Simulation summary

LiNaSiH6 (F-43m, #216), (110) surface plane, film 10.0 angstroms in thickness by rSCAN => VBM depth below vacuum 5.06 eV
GeBiSbTe4, neutral Sb vacancy in a sheet, calculated in a cell of 28 atoms by BLYP (remark: doubtful) => work function Φ 4.87 eV
AuRbSe (Cmcm, #63), neutral Au antisite on the Se site, 24-atom supercell at +1.6% (100) epitaxial strain by PBE+D3(BJ) => maximum local spin moment 0.369 μ_B
Si2GeN4 (P21/m), (010) surface, 7.4 Å film by PET-OMat-S (machine-learned potential) => γ_surf 2.41 J m-2
ZrSSe (P-3m1, #164), two-dimensional crystal, 4 monolayers by DFT (LDA) => conduction band minimum below the vacuum level 5.59 eV
Ag4In7Bi (Amm2) by optB88-vdW (remark: doubtful) => DOS near E_F (about ±0.4 eV) 0.375 states/eV per atom
Sn3AgCd2Sc3 (Amm2, #38) by DFT (PBE) => volume 23.2 Å³ per atom
ThCr2Si2-type BaRh2As2 (I4/mmm) by DFT (PBEsol) => heat of formation -0.81 eV atom⁻¹
Pt4GeSi (C2/m, #12), (100) surface plane, film 6.6 angstroms in thickness by r2SCAN+SOC (remark: doubtful) => DOS near E_F (about ±0.2 eV) 0.223 states/eV per atom
LiAuSn (P63/mmc), (11-20) surface, 9.5 Å film by DFT (PBE) => DOS near E_F (about ±0.2 eV) 0.499 states/eV per atom
L12 Zn3Nb by DFT (r2SCAN) => DOS near E_F (about ±0.2 eV) 0.337 states/eV per atom, Fermi velocity averaged over the Fermi surface 5.612 10⁵ m/s
Co6Pd (C2/m) by DFT (PBEsol) => separation of the closest pair of atoms 2.392 Å